Q: What does RPBE on rescaled rev-vdW-DF2 geometries give for outward migration of nitrogen at the Al/Ru-terminated (110) surface of RuAl (N areal density 1.3 nm⁻², from the energetically preferred site 2.15–4.3 Å below the surface to that in the top 2.15 Å) (remark: not checked against measurements)?
A: The overall energy barrier without zero-point correction is 1.27 eV.

Q: What does harmonic transition-state theory on RPBE//rev-vdW-DF2 give for the reaction cyclo[CH2CH2CH2CH2CH2]* → cyclo[CH2CH2CH2CH2CH]* + H* on Pt(111)?
A: The lg(k_rev/s⁻¹) at 300 °C, site-normalised, unit coverages is 7.5 and the log10 of the reaction probability per gas-surface collision at 300 °C is -13.0.

Task: estimate the HISS result for oxygen vacancy with incorporated nitrogen near the interface between amorphous Hf0.5Zr0.5O2 and the amorphous SiO2 beneath it (1.2 angstroms inside the Hf0.5Zr0.5O2 (amorphous) from interface 1) (remark: one site in one model; a nearby site is lower; a lower state of another sort isn't counted; a lower structure may be missing; not checked against measurements).
Answer: N binding energy with EF at midgap of a-Hf0.5Zr0.5O2 (free-atom reference, positive = bound) 3.51 eV

Task: estimate the r2SCAN + T-matrix and Boltzmann transport result for Na on Ga's site in wurtzite GaN (space group P63mc) (charge +1, 3 unpaired electrons, no free-carrier scattering, 1e20 defects/cm³, averaged over directions) (remark: this method missed its lab check on dopants that give free carriers; leaves out scattering by the defect's spin or reorientation; the change in the bonds probably reaches beyond the atoms calculated; sensitive to a small gap between the defect's levels).
Answer: LTC at 300 K with the defect modelled solely by its mass difference ΔM 173 W/m·K

Q: What does DD-r2SCAN give for N on O's site in HfZrO4 (space group Pc) (on the O site with 2 Hf + 2 Zr neighbours at a mean 2.19 Å, net spin 0 μB at charge +5 and 1 μB at charge +4, in a metastable form at charge +5) (remark: it has rearranged away from the named sites; one charge is never the lowest (negative U); an unsure charge correction; a lower structure may be missing; the host itself traps this carrier about as well)?
A: The ε(+4/+5) − Ev is 0.50 eV and the Ec − ε(+4/+5) is 5.83 eV.

Q: What does r²SCAN give for Zn interstitial at the Ga-core Lomer dislocation in gallium monoarsenide (GaAs) (space group F-43m) (Burgers vector 1/2⟨110⟩, line along ⟨110⟩, glide plane (001), core structure: 5/7 ring, one defect per 16.0 Å of line) (remark: this method missed its lab check in Si; may be much too strong, as the cell's other dislocations add to the shear; includes the potential of a charged line, which depends on the cell; the crystal between the cell's cores is strongly sheared)?
A: The Eb to the dislocation (Eb > 0 attractive), EF − E_VBM = 0.24 eV is 1.42 eV and the Eb to the dislocation (Eb > 0 attractive), EF − E_VBM = 0.37 eV is 1.42 eV.

Q: What does rev-vdW-DF2 on r2SCAN+rVV10 geometries give for the reaction Si-O + HBr → Si-Br + H-O of one molecule with one Si-O bond in HfSiO4 glass (at one 1.6 Å bond selected for low transition-state and product energies, attacked Si coordinated by 4 O, leaving O by 2 Si, Si–O–Si angle 130°) (remark: barely checked against measurements; a learned potential made the glass; other bonds change too; probably about 0.2 eV too low, to judge by coupled cluster on molecules; the search is unsure in glasses with a metal; the highest of 2 saddles; includes the molecule's move from another atom, where it may react more easily; the attacked bond doesn't fully break; a higher saddle may lie on the way)?
A: The activation barrier ΔE‡ referenced to the molecule's most stable precursor state at the bond is 0.25 eV.

Q: What does HSE06 give for an O self-interstitial (O(i)) in hexagonal lanthanum sesquioxide (net magnetization 1 μB (q = +1), 0 μB (q = 0)) (remark: one charge is never the lowest (negative U); the host itself traps this carrier about as well)?
A: The ε(0/+1) − Ev is 0.52 eV and the Ec − ε(0/+1) is 4.72 eV.

Task: estimate the r²SCAN result for an O atom (bonded to 1 In, 1 Ga and 2 Zn; 3.62 Å from the defect) at an O vacancy (charge +2; the missing O was bonded to 2 In and 1 Zn; nearest metals Zn at 2.2 Å, In at 2.6 Å, In at 2.6 Å, Zn at 2.9 Å and In at 3.1 Å) in amorphous In-Ga-Zn oxide (In:Ga:Zn = 3:1:2) (remark: such values missed their lab check; a learned potential made the glass).
Answer: ¹⁷O NMR quadrupolar coupling parameter C_Q 3.35 MHz and asymmetry parameter of the nuclear quadrupole interaction 0.45

Q: What does r²SCAN give for beryllium interstitial at the Lomer edge dislocation in elemental silicon (Si) (space group Fd-3m) (Burgers vector 1/2⟨110⟩, line along ⟨110⟩, glide plane (001), core structure: 5/7 ring, one defect per 15.4 Å of line) (remark: the crystal between the cell's cores is strongly sheared)?
A: The dNN(Be) at the dislocation core, q = 0 is 2.06 angstrom, the Loewdin partial charge of the beryllium atom at the dislocation core, for overall defect charge 0 is 1.22 e, the distance of the lowest-energy site from the dislocation core centre, charge state 0 is 2.4 angstrom and the ΔV/V (Voronoi) of its most favorable site in the clean core (q = 0) is 9.9 %.

Q: What does binary-encounter-Bethe (BEB) theory on Hartree-Fock orbitals with an ωB97M-V threshold give for gaseous CrOCl4 (name: tetrachlorooxochromium) (remark: not checked against measurements; its ionization threshold is unsure; Hartree-Fock's electronic state differs from DFT's, so it's rougher; spin-contaminated)?
A: The electron-impact total ionization cross section (TICS) at 12 eV is 0.0827 Å².

Task: estimate the PBEsol on rescaled r2SCAN geometries (VASP) result for the Li interstitial at the (6,2) double Shockley stacking fault on the (0001) plane in carborundum (SiC) (space group P6_3mc) (4H stacking, Zhdanov indices ordered towards the Si face, total charge +1 e) (remark: not checked against measurements; the roomier sites of the hexagonal layers at the fault's edges weren't tried; uncertain by about 0.01 eV from the potential step across the fault).
Answer: segregation energy at the lowest site near the fault centre, negative if bound, from the lower-energy side of the polar fault 0.013 eV